Crystal & Symmetry & Case & Method & Remark & Result \\
\hline
gas-phase reaction GaMe2(NEt2) → GaMe2(NHEt) + C2H4 & - & - & ωB97M(2)//PBE0-D3(BJ) & not checked against measurements & single-step barrier height in enthalpy at 298 K 284.6 kJ mol⁻¹ \\
pristine (100) facet of Cu & - & ordered monolayer of the thiol C18H38S (R-SH → RS* + ½ H2, R = octadecyl), grafting density 4.51 molecules/nm², 2 per simulation cell & r2SCAN+rVV10 on rev-vdW-DF2 geometries & not checked against measurements & work function of the surface without the monolayer 4.65 eV \\
rhombohedral Sb2Te3 & R-3m & substitutional Cl on the Te site, at the 3a Wyckoff position with 6 Sb nearest neighbours, average distance 3.17 Å & HSE06 + a hydrogenic model with r2SCAN's band mass & an unsure finite-size correction; spin-orbit coupling matters here, and is left out; this method missed its lab check & E(0/+) - E_VBM 0.43 eV; E_CBM - E(0/+) 0.00 eV \\
polar o-ZrO2 with 6.25% of the cations replaced by Al and 1.56% of the O sites left vacant as compensation & - & relaxed lattice parameters and positions (zero stress), one Zr30Al2O63 SQS, no configurational averaging & HSE & - & average low-frequency dielectric constant at constant strain 28.1; static dielectric constant along the long a axis at fixed strain 20.6; static relative permittivity ε_r along the b axis at constant strain 28.2; ε_c at fixed strain (static, polar axis) 35.6 \\